| crystal | symmetry | functional | result |
|---|---|---|---|
| lithium azide | C2/m | r²SCANh | net magnetic moment μ 0.00 μ_B/atom |
| TlBaO3 | Imma | r2SCAN | D_calc 8.20 g/cm³; decomposition energy ΔE_d (compound minus competing phases) 149 meV atom⁻¹; cohesive energy E_c 4.02 eV atom⁻¹; Fermi-level density of states 0.28 per eV per atom |
| Hf2Zr2CuAu | P4/mmm | r2SCAN | formation enthalpy -0.30 eV atom⁻¹ |
| Co3BeSi4 | R-3m | linear response in PBEsol | electron-phonon coupling strength 0.36 |
| TlGaO3 | P6_3/mmc | r2SCAN | high-frequency relative permittivity 5.32; minimum optical phonon frequency at q = 0 63 cm-1; maximum zone-center phonon frequency with LO-TO splitting 641 cm-1 |
| LaBi2 | Cmce | anisotropic Eliashberg theory in r²SCAN | r2SCAN superconducting critical temperature from the anisotropic Eliashberg equations 0.4 K |
| HfTeSe | P6_3mc | r²SCAN+rVV10 | net magnetic moment μ 0.00 μ_B/atom |
| ScMg3B8 | P6/mmm | r2SCAN | lowest principal value of ρ_e-ph at 300 K from the r2SCAN functional 7.66 μΩ-cm |